Simulation summary

* SiO2(101) (α-cristobalite, single SiOH: 4.9 nm⁻²), Cl atom (bonded to Ta; Cl-Ta 2.25 Å) of intact adsorbed TaCl5, coverage 0.61 per nm²: r2SCAN on r2SCAN+rVV10 geometries Cl Bader charge (ground state) -0.46 e, Cl Bader charge (core-hole state, incl. hole charge) 0.14 e, extra electrons in the adsorbate's Bader volumes with the core hole relative to the ground state (overestimate of charge transfer) 0.11
* Si(100)-(2×1) with two H atoms per dimer, one at each end, Cl atom (in BCl2; bonded to B; one of 2 alike) of the adsorbed product of the step Si-H* + BCl3 → Si-BCl2* + HCl, coverage 0.85 per nm²: r2SCAN on r2SCAN+rVV10 geometries (remark: the product may have lower forms) Cl Bader charge (ground state) -0.70 e, Cl Bader charge (core-hole state, incl. hole charge) 0.01 e, extra electrons in the adsorbate's Bader volumes with the core hole relative to the ground state (overestimate of charge transfer) 0.38